At the r2SCAN level, LaHf2Al4 (I4/mmm) (fixed LaNb2Al4 cell) shows a mean nearest-neighbour distance of 2.760 Å and a mean Hf-site bond distance (CN = 10) of 2.869 Å.